First-principles data

Q: What does GGA-PBEsol give for HfTaGa [Fmmm]?
A: The formation energy from the elements is -0.39 eV per atom.

Q: What does r²SCAN give for Cu2AuIn [P4/mmm]?
A: The formation energy from the elements is -0.06 eV per atom.

Q: What does PET-MAD-S 1.6 (machine-learned potential) give for ScCd₂ [P6/mmm]?
A: The formation energy from the elements is -0.28 eV per atom.

Task: estimate the HSE result for Cu₂CdSnSSe₃ [Cm].
Answer: formation energy from the elements -0.51 eV per atom

Task: estimate the GGA-PBEsol result for Sr2ZnO2Cl2 [C2/m].
Answer: formation energy from the elements -2.34 eV per atom

Task: estimate the HSE result for Ba₂Ag₂Al [Immm].
Answer: formation energy from the elements -0.23 eV per atom

Task: estimate the HSE result for KIrS2 [P3m1].
Answer: formation energy from the elements -0.76 eV per atom

Q: What does GGA-PBEsol give for ordered Sr₁.₅Ca₀.₅SnO₄ [Pm]?
A: The formation energy from the elements is -2.49 eV per atom.

Q: What does RPA@r2SCAN give for LiTiRhGe [F-43m]?
A: The formation energy from the elements is -0.73 eV per atom.

Task: estimate the MS-PBEl result for BaSrZnAg [F4̄3m].
Answer: formation energy from the elements -0.16 eV per atom

Q: What does DFT-LDA give for SrAgZn₂In [Imm2] (remark: doubtful: it includes the strain energy of another functional's geometry)?
A: The formation energy from the elements is -0.24 eV per atom.

Q: What does rev-vdW-DF2 give for TiPt₂S₃Se₃ [P3m1] (remark: doubtful: it includes the strain energy of another functional's geometry)?
A: The formation energy from the elements is -0.69 eV per atom.